Computed values

Compound	Symmetry	Theory	Remark	Result
RhIr4	I4/m	r2SCAN+rVV10	-	bulk modulus 374 GPa
CuZn2GaTe4	I-4	HSE06 hybrid DFT	-	calculated lowest direct bandgap 1.54 eV
Ag3InI6(201) surface	C2	r2SCAN+rVV10	perhaps lowered by a distortion	surface energy 0.21 J m⁻²
pyrochlore lanthanum stannate(111) surface	-	r2SCAN meta-GGA	-	surface energy 1.35 J m⁻²